Calculations on the reaction MoH2Cp2* → MoH2(cyclo[CCHCHCHCH])(Cp)* + H* on Mo(110) precovered with 4.6 NH per nm² (supercell area of 1.75 nm²) with harmonic transition-state theory on r2SCAN+rVV10//rev-vdW-DF2 (remark: the same calculation in rev-vdW-DF2 missed its lab check on clean surfaces' barriers; may be too fast, as any rise to the separated fragments isn't counted) yield a 200 °C forward rate constant, log10(k/s⁻¹) of 2.1, a 300 °C forward rate constant, log10(k/s⁻¹) of 4.1, a 400 °C forward rate constant, log10(k/s⁻¹) of 5.5 and a log10 of the reactive sticking coefficient at 300 °C, neglecting site blocking by the layer of 0.0.
Calculations on the dissociation of adsorbed PO into adsorbed O and P on Ni/Si-terminated NiSi(111) with harmonic transition-state theory on optB88-vdW//rev-vdW-DF2 (remark: the same calculation in rev-vdW-DF2 missed its lab check on barriers; no saddle, as the path falls straight to the products) yield a 200 °C forward rate constant, log10(k/s⁻¹) of 9.8, a 300 °C forward rate constant, log10(k/s⁻¹) of 10.4, a 400 °C forward rate constant, log10(k/s⁻¹) of 10.7 and a common logarithm of the rate constant of the back reaction in s⁻¹ per site, at 300 °C and unit coverages of 3.7.
With harmonic transition-state theory on rev-vdW-DF2, we obtain for surface decomposition of CH4* to CH3* + H* on the Si termination of NiSi2(111) (remark: this method missed its lab check on barriers) a 200 °C forward rate constant, log10(k/s⁻¹) of -5.5, a 300 °C forward rate constant, log10(k/s⁻¹) of -2.8, a 400 °C forward rate constant, log10(k/s⁻¹) of -0.8, a common logarithm of the rate constant of the back reaction in s⁻¹ per site, at 300 °C and unit coverages of -3.9 and a log10 of the reactive sticking probability at 300 °C of -14.1.
Calculations on the dissociation of adsorbed SiF3I into adsorbed SiF2I and adsorbed F on the Ru/Si-terminated (110) surface of CsCl-type RuSi with harmonic transition-state theory on optB88-vdW//rev-vdW-DF2 (remark: the same calculation in rev-vdW-DF2 missed its lab check on barriers; only an estimate, as no saddle converged) yield a 200 °C forward rate constant, log10(k/s⁻¹) of 1.2, a 300 °C forward rate constant, log10(k/s⁻¹) of 3.1, a 400 °C forward rate constant, log10(k/s⁻¹) of 4.4, a common logarithm of the rate constant of the back reaction in s⁻¹ per site, at 300 °C and unit coverages of -4.3 and a log10 of the reactive sticking probability at 300 °C of -8.6.